Computed values

formula	symmetry	functional	phonon cutoff frequency [cm-1]	maximum ω_LO(Γ) [cm-1]	phonon band centre [cm-1]	Debye temperature from the mean phonon frequency [K]	largest phonon DOS gap [cm-1]	zero-point vibrational energy (ZPVE) [meV/atom]
YAgP2S6	P-31c	r²SCAN+rVV10	602	601	246	472	110	45.8